Simulation summary

| formula | space group | case | functional | remark | result |
|---|---|---|---|---|---|
| Mg2PbS3 | - | (11-20) slab, thickness t ≈ 8 Å (ordered-cell indices), Zn substitution at the outermost Pb sites | HSE06 | - | calculated minimum direct energy gap 2.073 eV |
| GaAl4As4Sb | No. 22 | substitutional B on the Al site (BAl) (next to 2 As and 2 Sb), 1 of 12 replaced | HSE06 | - | calculated maximum bandgap in the neighbourhood of the Fermi energy 1.452 eV; calculated energy of the lowest unoccupied state relative to the highest occupied state 1.452 eV |
| ZrWMoS6 | - | neutral S monovacancy (VS) (next to 2 Mo and 1 W) in a sheet, supercell size: 27 atoms, reference: pure elements | r²SCAN | - | E_form 3.09 eV |
| Li2ZnSi(0001) slab | No. 194 | slab thickness = 4.1 Å | HISS | - | calculated bandgap 0.45 eV |
| Mg3BN3 | P4/mmm | (110) surface, 6.5 Å film | TPSS | doubtful: it includes the strain energy of another functional's geometry | surface energy per unit area 0.74 J/m² |
| SrCuFeCoF8 | No. 35 | - | PBEsol | - | mean Fe–neighbor distance (6 nearest neighbors) 2.008 Å |
| FeSn2 | Fmmm | Mn substituting for Sn (site 2 of 2), 1 in 24 | PBEsol | - | substitutional energy 1.08 eV |
| NiPtS2 | I4122 | - | r²SCAN | - | ΔHf -0.49 eV per atom |
| Pb2HfRuO6 | I4/m | (100) surface, 8.5 Å film | MACE-MPA-0 (machine-learned potential) | - | surface energy per unit area 0.90 J/m² |
| Co2AgCu | I4/mmm | (100) surface, 7.1 Å film | HSE06 | - | calculated bandgap 0.00 eV |
| Ta15Ru | No. 221 | - | HSE06 | - | electronic density of states near the Fermi level (within about 0.4 eV) 0.971 states/eV per atom |
| Ag3AsS4 | Pmn21 | - | LDA | doubtful: it includes the strain energy of another functional's geometry | ΔHf -0.11 eV per atom |
| HfCu4Zn4 | I4/mmm | - | r²SCAN | - | mean atomic volume 13.7 Å³/atom |
| Ag7Cu3 | No. 123 | - | PBEsol | - | ΔHf 0.03 eV per atom |
| Ta2W2MoSi10 | Fmm2 | neutral W vacancy (site 1 of 2), 45-atom cell | r²SCAN | - | mean outward displacement of first-shell atoms from the defect site -0.046 Å; displacement d_max of the most displaced host atom 0.115 Å |
| GaAl2PAs2 | Immm | (100) surface, 7.2 Å film | PBEsol | - | electronic density of states near the Fermi level (within about 0.2 eV) 0.349 states/eV per atom |
| VNiGe | P21/m | (010) surface, 10.1 Å film | PBEsol | - | electronic density of states near the Fermi level (within about 0.2 eV) 0.776 states/eV per atom |
| In2HfCl2Br4(001) slab | No. 12 | slab thickness = 17.9 Å | HSE06 | - | surface energy per unit area 0.03 J/m² |
| VPd5Au2(100) slab | No. 139 | slab thickness = 7.9 Å | HSE06 | - | magnetization M 0.24 μB/atom |
| Fe3AlSi2 | No. 123 | substitutional Cr on the Fe site (CrFe) (next to 4 Al, 6 Fe and 4 Si), 1 of 12 replaced | PBEsol+SOC | - | electronic density of states near the Fermi level (within about 0.4 eV) 0.573 states/eV per atom; net μ_spin per cell 2.838 Bohr magnetons; maximum atom-resolved spin moment 1.784 Bohr magnetons; largest magnitude of the atomic orbital moment μL 0.010 Bohr magnetons |
| Ba3Ag2Sn2 | - | (001) film, about 8 Å thick (on the ordered crystal's own axes), with In for the outermost Sn | rev-vdW-DF2 | - | electronic density of states near the Fermi level (within about 0.2 eV) 1.160 states/eV per atom |
| Hf3S2Se3Te | No. 8 | - | r²SCAN+D3(BJ) | - | ΔHf -1.56 eV per atom |
| Fe4Co3Ni9 | No. 115 | substitutional Pd on the Ni site (PdNi) (site 3 of 5), dopant: Pd, 5.56% | PBEsol | - | electronic density of states near the Fermi level (within about 0.4 eV) 0.820 states/eV per atom; spin polarization near the Fermi level -48.15 %; net μ_spin per cell 43.03 Bohr magnetons; maximum atom-resolved spin moment 2.908 Bohr magnetons |
| Bi3InTe6 | Cmc21 | (010) surface, 7.6 Å film | r²SCAN | - | surface energy per unit area 0.15 J/m² |
| Ta3As | No. 82 | - | r²SCAN | - | cell length a 10.34 Å; c 5.121 Å; D_calc 14.98 g cm⁻³; mean nearest-neighbour (NN) spacing 2.608 Å; shortest interatomic contact 2.603 Å |
| BaRuSbO6 | No. 149 | neutral Ru interstitial (Ru_i), 27-site supercell | HSE06 | - | calculated energy of the lowest unoccupied state relative to the highest occupied state 0.835 eV; net μ_spin per cell 7 Bohr magnetons; maximum atom-resolved spin moment 1.704 Bohr magnetons |
| Na2MgSnSe4(100) slab | No. 82 | slab thickness = 6.9 Å | HSE06 | - | calculated bandgap 2.74 eV |
| BaMgS2 | - | (001) slab, thickness t ≈ 9 Å (ordered-cell indices), Pb substitution at the outermost Ba sites | WC | - | calculated bandgap 1.63 eV |
| CaLa2Cu2Al7 | No. 12 | - | HISS | - | electronic density of states near the Fermi level (within about 0.4 eV) 0.331 states/eV per atom |
| BeZnS2 | P-4m2 | P substituting for S, 1 in 16 | r²SCAN | - | substitutional energy 2.79 eV |
| MnRh3Ga2 | P2/m | - | r²SCAN | - | cell length a 4.259 Å; unit-cell edge length b 3.024 Å; c 6.711 Å; D_calc 10.19 g cm⁻³; mean nearest-neighbour (NN) spacing 2.582 Å; mean Rh–neighbor distance (8 nearest neighbors) 2.609 Å |
| CaInGe | No. 194 | neutral Ca-on-In antisite (CaIn), 36-site supercell | r²SCAN | - | electronic density of states near the Fermi level (within about 0.4 eV) 0.149 states/eV per atom |